First-principles data

compound & space group & case & functional & remark & result \\
\hline
orthorhombic inverse perovskite Ca3SiO & Pnma & N(Si) defect & r2SCAN with HSE06 band edges & - & no. of unpaired electrons for defect charge +1 0.00; no. of unpaired electrons for defect charge 0 1 \\
ordered In0.75Al0.25P & P-43m & - & r2SCAN meta-GGA & - & distance between the nearest aluminum and phosphorus atoms 2.39 angstrom; distance between the nearest indium and phosphorus atoms 2.55 angstrom \\
monoclinic zirconium oxide & - & Ca(Zr)-Si(Zr) pair & PBE0 & some electrons of Ca_Zr–Si_Zr(-3) may be the host's own & trap level Et − Ev (2-/3-) 5.53 eV \\
beta-trisilicon tetranitride & - & Cd(Si) defect & r2SCAN with HSE06 band edges & further charges may be stable & no. of unpaired electrons for defect charge 0 2; no. of unpaired electrons for defect charge -1 1; no. of unpaired electrons for defect charge -2 0.00 \\
SrZn2Sb2 & P-3m1 & Li on Zn's site, in the growth that favours it most & r2SCAN+rVV10 with HSE06 band edges & - & energy of defect formation with the Fermi level at the gap centre -0.26 eV \\
BiInTe2 & R-3m & (10-14) surface, ending in BiInTe2 over BiInTe2 & r2SCAN+rVV10 & - & outward relaxation of surface Te atoms relative to the slab center -0.04 angstrom; outward relaxation of surface Bi atoms relative to the slab center -0.23 angstrom; outward relaxation of surface In atoms relative to the slab center -0.05 angstrom \\
KOH·4H2O(010) & P21/c & outermost layer H, subsurface H and O & r2SCAN+rVV10 & - & bulk CBM minus lowest unoccupied surface-state energy 0.13 eV; mean of the two principal surface stresses (tension positive) 0.3 N/m \\
Ta2MoO6 & C2/m & (100) surface, ending in Mo over O & r2SCAN meta-GGA & - & site-projected magnetic moment of the outermost Mo atoms 2.45 μ_B \\